At the HSE06-D3(BJ) on r²SCAN+rVV10 geometries level, one B atom on free-standing monolayer h-BN with a 21.8° tilt boundary of pentagons and heptagons, with B-B bonds (site reached on arriving from below, the relaxed defect's two sides being inequivalent and one designated upper) (remark: bonds of the sheet break open; the gap may be that of the cell's other boundary) shows a calculated Γ–Γ electronic gap with 96 membrane atoms per supercell of 2.41 eV.